DFT results

ωB97X-D3(BJ) predicts that the entrance-channel complex of the gas-phase MoCl5 + Si(OH)2(OSiH3)2 → Mo(OSi(OH)(OSiH3)2)Cl4 + HCl reaction (doublet; second reactant: a molecular model of a geminal silanol; surface modeled: silica) has an entropy at 298 K and 1 bar relative to the separated reactants of -198.0 J/(mol K), a total Hirshfeld charge on the first reactant's atoms of -0.07 e and a net spin population on the first reactant's atoms of 0.98.
transition-state theory on ωB97M-V//r²SCAN+rVV10 gives the etch step (*Si)GeHF2 → *SiH + GeF2(g) (GeF2 leaving) on Si(111) covered by 1 ML H (one per top Si atom) (lateral cell area of 1.15 nm²) (remark: r2SCAN+rVV10 missed its lab check on barriers) a log10 of the rate constant of crossing the barrier in s⁻¹ (25 °C) of -19.7, a log10 of the rate constant of crossing the barrier in s⁻¹ (250 °C) of -5.7 and a log10 of the rate constant of crossing the barrier in s⁻¹ (600 °C) of 1.7.